Simulation summary

| crystal | space group | case | method | remark | result |
|---|---|---|---|---|---|
| HfZrO₄ | No. 7 | silver-for-hafnium substitution, polar orthorhombic phase, Hf and Zr in alternate (001) planes, charge -3, atom: Zr with 7 O at 1.99 to 2.35 Å, 3.6 Å from the defect | PBEsol ΔSCF on r2SCAN geometries | such values missed their lab check, which had only other elements | Zr 3d core-level shift relative to the perfect crystal -0.69 eV |
| baddeleyite (ZrO₂) | - | carbon-for-oxygen substitution paired with a hydrogen interstitial, charge -1, on the O site with 4 Zr at 2.15 to 2.27 Å, atom: Zr with 6 O at 2.04 to 2.34 Å, 1 C at 2.19 Å and 1 H at 2.22 Å, 2.2 Å from the defect | r2SCAN ΔSCF | such values missed their lab check, which had only other elements | Zr 3d core-level shift relative to the perfect crystal -0.99 eV; Zr 3d BE shift due to initial-state effects, relative to the perfect lattice -0.71 eV; ΔEB(Zr 3d) due to final-state effects (vs. the pristine host) -0.28 eV |
| amorphous SiO₂ with an orthorhombic Hf₀.₅Zr₀.₅O₂(100) overlayer | - | Zr atom (bonded to 6 O at 2.03 to 2.23 Å; 2.5 Å from the defect's centre; 1.0 Å into the orthorhombic Hf0.5Zr0.5O2 from the interface) at an O vacancy (charge 0; 0.3 Å into the orthorhombic Hf0.5Zr0.5O2 from the interface) in a stack | PBEsol ΔSCF on HSE06 geometries | atoms' shifts narrowly missed their lab check; one small model of the interface; the alloy is an ordered stand-in | Zr 3d chemical shift relative to the same atom in the absence of the defect -0.31 eV; initial-state Zr 3d binding energy shift relative to the same atom in the defect-free structure -0.28 eV; screening part of the defect-induced Zr 3d core-level shift (same atom, with vs. without the defect) -0.03 eV |
| amorphous ZrO₂ film on amorphous Al₂O₃ | - | Zr atom (bonded to 6 O at 1.97 to 2.14 Å; 1.1 Å into the amorphous ZrO2 from the interface) in a stack | PBEsol ΔSCF on HSE06 geometries | atoms' shifts narrowly missed their lab check; one small model of the interface | Zr 3d core-level shift with respect to the mean binding energy in the a-ZrO₂ interior -0.11 eV; Zr 3d binding-energy shift in the initial-state approximation, referenced to the mean line inside the amorphous ZrO₂ layer -0.32 eV; final-state screening component of the Zr 3d XPS shift from the mean line in the bulk-like region of the amorphous ZrO₂ 0.21 eV |
| ZrO2/SiO2 on Si(001) | - | Zr atom (bonded to 7 O at 2.03 to 2.42 Å; 5.1 Å into the amorphous ZrO2 from the SiO2/ZrO2 interface nearest the channel's lower face) in a stack | PBEsol ΔSCF on HSE06 geometries | atoms' shifts narrowly missed their lab check; one small model of the interface; a final state kept from drawing electrons into an empty level | Zr 3d core-level shift with respect to the mean binding energy in the a-ZrO₂ interior 0.02 eV; Zr 3d binding-energy shift in the initial-state approximation, referenced to the mean line inside the amorphous ZrO₂ layer 0.08 eV; final-state screening component of the Zr 3d XPS shift from the mean line in the bulk-like region of the amorphous ZrO₂ -0.06 eV |
| monoclinic-phase (001) ZrO₂ on top of a-SiO₂ | - | Zr atom (bonded to 7 O at 2.05 to 2.27 Å; 6.3 Å into the monoclinic ZrO2 from the interface) in a stack | PBEsol ΔSCF on HSE06 geometries | atoms' shifts narrowly missed their lab check; one small model of the interface | Zr 3d photoemission peak shift on the binding-energy scale, measured from the mean position inside the monoclinic-phase ZrO₂ 0.05 eV; initial-state part of the Zr 3d shift (relative to the mean line inside the monoclinic ZrO2) 0.06 eV; final-state (screening) part of the Zr 3d shift (relative to the mean line inside the monoclinic ZrO2) -0.01 eV |